Simulation summary

acetic acid adsorbed on α-cristobalite SiO2(101) with 2.4 OSiMe3 and 2.4 OH per nm², coverage 0.61 per nm², reacted: C3H7O2 (with CH3 from the surface, on Si)
functional: r2SCAN+rVV10
remark: not checked against measurements; one of several forms of this termination; other products may be lower
reactive adsorption energy from the gas (negative if exothermic): -1.23 eV

AlCl3 adsorbed on F-terminated Si(100)-(2×1) with one F per dimer atom, coverage 0.85 per nm², reacted: split into AlFCl2 (with F from the surface, on F) and Cl (on Si), 1 Al-Cl bond opened
functional: HSE06-D3//r2SCAN+rVV10
remark: not checked against measurements; counts from the monomer, though the vapour can be largely dimers; other products may be lower
reactive adsorption energy from the gas (negative if exothermic): -1.30 eV